Calculations on a Ga atom (with a share of the trapped electrons; neighbours O at 1.89, 1.98 and 2.00 Å; nearest metal Zn at 2.54 Å; 2.34 Å from the defect) at interstitial H (charge -1; as a hydroxyl; nearest metals Zn at 2.3 Å, Ga at 2.3 Å, Ga at 2.4 Å, Ga at 2.7 Å and Ga at 3.0 Å) in amorphous Ga-Zn-O with Ga:Zn = 5:1 with LAK on r²SCAN geometries (remark: such values missed their lab check; a learned potential made the glass; metals trap two of the electrons; includes a lasting rearrangement of the glass) yield a quadrupole coupling C_Q of ⁷¹Ga of 42.7 MHz and a field-gradient asymmetry η of 0.27.
With LAK on r²SCAN geometries, we obtain for a Ga atom (bonded to 5 O; to 4 O without the defect; 2.66 Å from the defect) at interstitial H (charge +1; as a hydroxyl; nearest metals Ga at 2.3 Å, In at 2.6 Å, In at 2.6 Å, Ga at 2.7 Å and Ga at 2.7 Å) in amorphous In-Ga-O with In:Ga = 1:2 (remark: such values missed their lab check; a learned potential made the glass) a quadrupole coupling C_Q of ⁷¹Ga of 15.3 MHz.
With r²SCAN with semicore states, we obtain for a Ga atom (bonded to 6 O at 1.93 to 2.04 Å) in amorphous In-Ga oxide (In:Ga = 1:5) (defect-free, quenched sample 7) (remark: such values missed their lab check; a learned potential made the glass) a quadrupole coupling C_Q of ⁷¹Ga of -4.3 MHz.
With HSE06 on r²SCAN geometries, we obtain for a Ga atom (bonded to 4 O; 3.01 Å from the defect) at interstitial H (charge +1; as a hydroxyl; nearest metals Ga at 2.3 Å, Ga at 2.4 Å, Ga at 2.7 Å, Ga at 2.7 Å and Ga at 3.0 Å) in am-Ga₂O₃ (remark: such values missed their lab check; a learned potential made the glass) a quadrupole coupling C_Q of ⁷¹Ga of 12.6 MHz.